{"formula": "BiF6Sb", "sg": "Amm2", "xc": "HSE", "remark": "doubtful: it includes the strain energy of another functional's geometry", "formation energy referenced to the Cmcm phases of BiF3 and SbF3 [meV/atom]": 12.62}